According to rev-vdW-DF2, trisilylamine adsorbed on bare C54-TiSi2(001) (coverage 0.64 per nm², intact) (remark: the thin slab distorts; the surface is metastable, as it has a lower form; at best metastable, as a reacted form is lower in r2SCAN+rVV10; a bond of the surface opens) has a shortest Si-Ti bond length between adsorbate and surface of 2.63 Å.